According to r²SCAN, C at the Mo(110)/α-quartz SiO₂(0001) coincidence interface with O-terminated SiO₂ (A = 1.19 nm² per solute, coincidence lattice of 17:6 surface meshes, azimuthal rotation 4.7°, SiO₂ strained by -0.9% and -4.3%) (remark: not checked against measurements; an idealized interface, with no sites tried inside the SiO2; the partner has distorted) has a segregation energy at the most stable site, relative to an interstitial site in bulk Mo (negative = favorable segregation) of -1.36 eV. According to PBEsol, C at the Σ11 (113)[1-10] symmetric tilt grain boundary in bcc Mo (one solute atom per 0.99 nm²) (remark: the same calculation in r2SCAN missed its lab check) has a segregation energy at the most stable site, relative to an interstitial site in bulk Mo (negative = favorable segregation) of -3.05 eV.